Computed values

Ti₃ZnN₂ (space group P6₃/mmc) | DFT-PBEsol | density of states within about 0.4 eV of the Fermi level: 0.495 states/eV per atom
HfZr₆In (space group Amm2), +1.6% uniaxial strain along [001] | DFT-PBEsol | density of states within about 0.4 eV of the Fermi level: 1.233 states/eV per atom | energy relative to the unstrained cell: 1.766 meV/atom | uniaxial stress, positive in tension: 1.459 GPa
Rh₂AgGe (space group P4/mmm), P4/mmm order with 67% unlike pairs | SCAN | density of states within about 0.4 eV of the Fermi level: 0.680 states/eV per atom
Pt₃ZnSb₂ (space group Cmcm), on the lattice of Pt3BiSb2 | r2SCAN+rVV10+SOC | density of states within about 0.4 eV of the Fermi level: 0.406 states/eV per atom
Ta₄CrFe₃ (space group I4/mmm), I4/mmm order with 50% unlike pairs | MS1 | density of states within about 0.4 eV of the Fermi level: 0.558 states/eV per atom | spin polarisation near the Fermi level: 45.23 % | largest spin moment on one atom: 1.388 μB
CoCu₃ (space group Cmcm), spins 90° spiral | DFT-HSE06 | density of states within about 0.4 eV of the Fermi level: 0.296 states/eV per atom | largest spin moment on one atom: 1.914 μB
WV₃S₄Te₄ (space group P6̄m2) | r2SCAN+D3(BJ) | density of states within about 0.4 eV of the Fermi level: 0.351 states/eV per atom | spin polarisation near the Fermi level: -14.49 % | largest spin moment on one atom: 1.252 μB
Mg3PdAu5Zn3 (space group Imm2), +0.5% uniaxial strain along [100] | DFT-PBEsol | density of states within about 0.4 eV of the Fermi level: 0.260 states/eV per atom | energy relative to the unstrained cell: 0.197 meV/atom | uniaxial stress, positive in tension: 0.344 GPa
Ta₃ReS₆Se₂ (space group Imm2), +3% biaxial strain in the (010) plane | rVV10 | density of states within about 0.4 eV of the Fermi level: 0.422 states/eV per atom | energy relative to the unstrained cell: 24.34 meV/atom | mean in-plane stress, positive in tension: 6.161 GPa
beta-NbPt₃, at 15 GPa | DFT-HSE06 | density of states within about 0.4 eV of the Fermi level: 0.304 states/eV per atom
Ag₂BiGaSe₄ (space group P1), Cm order | DFT-PBEsol | density of states within about 0.4 eV of the Fermi level: 0.281 states/eV per atom | energy relative to the C2/m order: 13.24 meV/atom
Ti₅Ni₂Si₂Ge₂ (space group P3m1) | DFT-r2SCAN | density of states within about 0.4 eV of the Fermi level: 0.874 states/eV per atom
SrRhAg2F8 (space group I-4m2), at 8 GPa | DFT-PBEsol | density of states within about 0.4 eV of the Fermi level: 0.406 states/eV per atom | spin polarisation near the Fermi level: 66.92 % | largest spin moment on one atom: 0.771 μB
Rh2Pt4In7Sn (space group Pm), -1.6% uniaxial strain along [100] | DFT-HSE06 | density of states within about 0.4 eV of the Fermi level: 0.380 states/eV per atom
Pd₄CuAgSn₂ (space group P4/nmm) | TM | density of states within about 0.4 eV of the Fermi level: 0.403 states/eV per atom
TiNb2Ru4Al (space group R3m), R3m order with 50% unlike pairs | DFT-PBEsol | density of states within about 0.4 eV of the Fermi level: 0.524 states/eV per atom | energy relative to the R-3m order with 100% unlike pairs: 9.951 meV/atom
WCr₂PtC (space group P4/mmm) | DFT-PBEsol | density of states within about 0.4 eV of the Fermi level: 0.921 states/eV per atom | largest spin moment on one atom: 0.676 μB
Fe₆SiC₂F₆ (space group P3̄1m) | rev-vdW-DF2 | density of states within about 0.4 eV of the Fermi level: 0.729 states/eV per atom | spin polarisation near the Fermi level: -78.95 % | largest spin moment on one atom: 2.012 μB
LiAgCu₄Ga₂S₈ (space group Amm2), -1% biaxial strain in the (010) plane | DFT (LDA) | density of states within about 0.4 eV of the Fermi level: 0.629 states/eV per atom
Y₆O₃N₂ (space group C2/m) | DFT-HSE06 | density of states within about 0.4 eV of the Fermi level: 0.289 states/eV per atom
Ir2Ni2Cu2AlGa5 (space group I4mm), at 16 GPa | DFT-PBEsol | density of states within about 0.4 eV of the Fermi level: 0.274 states/eV per atom
Cu₂CoO₃ (space group Pmmn) | SCAN (remark: doubtful) | density of states within about 0.4 eV of the Fermi level: 0.219 states/eV per atom | spin polarisation near the Fermi level: -5.09 % | largest spin moment on one atom: 2.584 μB
LaYMnRh₂ (space group Pmmm) | DFT-r2SCAN | density of states within about 0.4 eV of the Fermi level: 0.670 states/eV per atom | spin polarisation near the Fermi level: -16.57 % | largest spin moment on one atom: 4.027 μB
AgRu₂Al₃In (space group Amm2), +3.6% biaxial strain in the (001) plane, other dimensions held | DFT-HSE06 | density of states within about 0.4 eV of the Fermi level: 0.225 states/eV per atom
Sc₉In₂GaN₃ (space group P3̄m1) | DFT-PBEsol | density of states within about 0.4 eV of the Fermi level: 0.447 states/eV per atom
CuGeO₃ (space group P2₁/c), +3% biaxial strain in the (001) plane, other dimensions held | BEEF-vdW | density of states within about 0.4 eV of the Fermi level: 0.483 states/eV per atom
VSnS₃Se (space group P3m1) | DFT (LDA) | density of states within about 0.4 eV of the Fermi level: 0.593 states/eV per atom | spin polarisation near the Fermi level: -9.41 % | largest spin moment on one atom: 0.519 μB
La₆SbBi₅ (space group C2/m), +1.5% uniaxial strain along [100] | vdW-DF | density of states within about 0.4 eV of the Fermi level: 0.192 states/eV per atom
Ga7N5P2 (space group I-4m2) | DFT (LDA) | density of states within about 0.4 eV of the Fermi level: 0.071 states/eV per atom
ordered Hf₀.₄Zr₀.₆Se₀.₈Te₁.₂ (space group Cm), -4.5% uniaxial strain along [100], other dimensions held | r2SCAN+D3(BJ) | density of states within about 0.4 eV of the Fermi level: 0.218 states/eV per atom | energy relative to the unstrained cell: 14.25 meV/atom | uniaxial stress, positive in tension: -3.716 GPa
PbO₂ (space group Pnma), -0.75% biaxial strain in the (010) plane | DFT-r2SCAN (remark: doubtful: the average over energy may be far from the value at the Fermi level itself, and can even change the other way) | density of states within about 0.4 eV of the Fermi level: 0.535 states/eV per atom
SrPt₂Zn₃ (space group C2/m) | DFT-r2SCAN | density of states within about 0.4 eV of the Fermi level: 0.341 states/eV per atom | energy relative to the P6/mmm structure: 19.76 meV/atom